Calculated properties

The (110) surface of MgAuIn (F-43m) (4.5 Å film) was studied in TASK, where its theoretical band gap Eg equals 0.00 eV. Within HSE, the (111) surface of Y6Al2C (Fm-3m) (16.6 Å film) is found to have a theoretical band gap Eg of 0.00 eV. Y6GaAs2(10-10) surface (P-62m) (film thickness 6.8 Å) was studied in HSE, where its theoretical band gap Eg equals 0.00 eV. KRhS2 (C2/m) was studied in LAK, where its theoretical band gap Eg equals 1.62 eV. Within r²SCAN, CoVO4 (Cmcm) is found to have a theoretical band gap Eg of 1.09 eV. Within HSE06+D3, Pt3NiS8 (R-3m) is found to have a theoretical band gap Eg of 0.85 eV. A 2D sheet of ordered In0.5Ga0.5S0.25Se0.75 (Pm) (1L nanosheet) was studied in PBEsol+D3(BJ), where its theoretical band gap Eg equals 1.60 eV. MoPtNi2(100) surface (I4/mmm) (film thickness 3.7 Å) was studied in mBEEF, where its theoretical band gap Eg equals 0.00 eV. The (10-10) surface of Ru5Ni (R32) (6.6 Å film) was studied in HSE, where its theoretical band gap Eg equals 0.00 eV. Within GGA-PBEsol, MoWCoNi4Cu (I4mm) is found to have a theoretical band gap Eg of 0.00 eV. Within DD-RSH-CAM, Ba3SrNb2O9 (P-3m1) is found to have a theoretical band gap Eg of 5.56 eV. Hf2NbTe6 (C2/m) was studied in HSE06+D3(BJ), where its theoretical band gap Eg equals 0.00 eV. Within r²SCAN, the (001) surface of Mg6Pt5Ag (P2/m) (13.7 Å film) is found to have a theoretical band gap Eg of 0.00 eV. Within HISS, the (010) surface of Y2FeIrGa4 (Amm2) (8.4 Å film) (remark: not the ground state) is found to have a theoretical band gap Eg of 0.00 eV. Within SCAN0, BaAlSiH (P3m1) is found to have a theoretical band gap Eg of 2.00 eV. Within HISS+SOC, IrBiS(100) surface (Pca21) (film thickness 12.3 Å) is found to have a theoretical band gap Eg of 0.84 eV.